GGA-PBE predicts that ordered Si₀.₂₅Ge₀.₇₅ (Cmcm, No. 63) (remark: without LO-TO splitting) has a top zone-centre optical mode of 382 cm⁻¹. GW (G0W0@PBE) predicts that vacancy-ordered double perovskite Rb2PtCl6 (Fm-3m) has a theoretical E_gap of 4.15 eV. r2SCANh gives BaAl₂ZrO₆ (R32, No. 155) a theoretical E_gap of 4.34 eV. PET-MAD-S 1.6 (machine-learned potential) gives Au₄Li (R3̄m, No. 166) a volume of 16.9 Å³ per atom. PW91 predicts that LaScFe₄ (F4̄3m, No. 216) has a theoretical E_gap of 0.00 eV. PET-OMat-S+D3(BJ) (machine-learned potential) gives ordered AlSe₀.₇₅S₀.₂₅ (P3m1, No. 156) an arithmetic mean of the Voigt and Reuss shear moduli of 15.56 GPa, a VRH-averaged elastic modulus E of 39.77 GPa, a c11 of 93.49 GPa, a c12 of 28.44 GPa, a c13 of 8.68 GPa and a c33 of 32.59 GPa. GGA-PBE gives ordered MoSe₀.₂₅Te₁.₇₅ (P3m1, No. 156) (under biaxial strain of +1.5% in the (0001) plane) a theoretical minimum direct band gap of 0.524 eV. GGA-PBEsol predicts that Ga₂NP (R3m, No. 160) has a DOS within ~0.2 eV of E_F of 0.080 states/eV per atom. AM05 predicts that ordered Cd₀.₅Zn₀.₅Se (P4̄m2, No. 115) (remark: without LO-TO splitting) has a top zone-centre optical mode of 206 cm⁻¹. GGA-PBEsol predicts that Be (beryllium) (P6₃/mmc, No. 194) (external pressure of 16 GPa) has a frequency of the lowest Γ-point optical mode (negative values denote imaginary frequencies) of 514.7 cm⁻¹. r²SCAN gives BaSrMn₂O₆ (P6̄m2, No. 187) (uniaxial strain ∥ [11̄00]: -1.2%) (remark: not the ground state) an average electron effective mass of 0.95 mₑ. GGA-PBE gives MgCaO2 (R-3m) an orientationally averaged effective hole mass (harmonic average) of 0.909 mₑ. MS2 predicts that VHfCN (P4/mmm) (remark: doubtful) has a net magnetic moment μ of 0.02 μ_B/atom. GGA-PBEsol predicts that Ba₂AlTaO₆ (barium aluminum tantalate) (Fm3̄m, No. 225) (input structure in space group R3̄) has a volume of 12.5 Å³ per atom. PET-MAD-S 1.6 (machine-learned potential) predicts that Al₃P₂As (Cm, No. 8) has a volume of 21.3 Å³ per atom. GGA-PBE predicts that AlBP₂ (P3m1, No. 156) (biaxially strained by +2% in the (0001) plane, cell otherwise fixed) has an average electron effective mass of 0.42 mₑ. revPBE gives ZrIrSi₂ (Pmn2₁, No. 31) (remark: doubtful: it includes the strain energy of another functional's geometry) a ΔH_f of -0.70 eV/atom. PET-OMAD-S (machine-learned potential) gives B₃NP₂ (P3m1, No. 156) (uniaxial strain ∥ [112̄0]: -0.75%) a volume of 9.6 Å³ per atom. r2SCAN+D3(BJ) gives TaWS₂Te₂ (Cm, No. 8) (uniaxial strain ∥ [010]: +2%) a lattice parameter a of 13.00 Å, a b of 3.502 Å, a unit cell dimension c of 5.934 Å, a ρ of 8.499 g/cm^3, an average nearest-neighbor distance of 2.532 Å and a min. W–1NN distance of 2.419 Å. HSE gives Sc₆GaN₇ (C2/m, No. 12) a theoretical minimum direct band gap of 1.869 eV. PET-MAD-S 1.6 (machine-learned potential) gives CdHg₂SeTe₂ (P3m1, No. 156) (remark: without LO-TO splitting) a top zone-centre optical mode of 165 cm⁻¹. GGA-PBEsol predicts that Sc₄Ir₇Co (C2/m, No. 12) (uniaxial strain ∥ [001]: +2.4%) has a longest center-to-vertex distance in the Sc coordination polyhedron of 3.206 Å and an average strain perpendicular to the loading direction of -0.647 %. MACE-MPA-0 (machine-learned potential) predicts that CuAlC₂O₆ (R3̄, No. 148) has a frequency of the lowest Γ-point optical mode (negative values denote imaginary frequencies) of 86.58 cm⁻¹. HSE06@PBE predicts that ordered Ge₀.₅Si₂.₅N₄ (Pm, No. 6) (under biaxial strain of -2% in the (001) plane) has a theoretical E_gap of 5.71 eV.